First-principles data

methylated amorphous SiO2 (a model of SiOCH), with 2.8 Si-CH3 and 1.4 OH per nm², full inhibitor layer of trichloro(propyl)silane (bound by Si(nPr)Cl3 + H* → SiC3H7Cl2* + HCl), 1.45 nm² cell, 0.7 molecules per nm²; r2SCAN+rVV10 (remark: another form might fill its gaps; one patch of a glass that a learned potential made; the slab may have a lower form; this layer may not form); mean Si–O bond distance between adsorbate and surface: 1.61 Å; mean Bader charge of the largest adsorbed fragment of a molecule: 0.85 e; Δμz of the cell relative to the uninhibited surface, with z along the outward normal and positive meaning positive end outward: -0.23 e Å